Calculated properties

## overall deposition reaction WF6(g) + 3 H2O(g) → W(s) + 3/2 O2(g) + 6 HF(g)
r²SCAN+rVV10//rev-vdW-DF2 results
remark: this method missed its lab check, putting depositions too far uphill
electronic reaction energy: 10.38 eV
reaction free energy with each gas at 1 bar (200 °C): 7.86 eV
reaction free energy with each gas at 1 bar (300 °C): 7.38 eV
reaction free energy with each gas at 1 bar (400 °C): 6.90 eV